crystal & symmetry & system & functional & result \\
\hline
ordered MgGe$_{0.5}$Si$_{0.5}$N$_{2}$ & Pc & C-on-N substitution (C$_{\mathrm{N}}$) (site 1 of 4), 1-in-16 replacement & DFT-LDA & net spin moment of the cell 1 μB; largest spin moment on one atom 0.308 μB \\
TaNb$_{3}$PN$_{3}$ & Pm & - & PET-OMat-S (machine-learned potential) & bulk modulus 264 GPa \\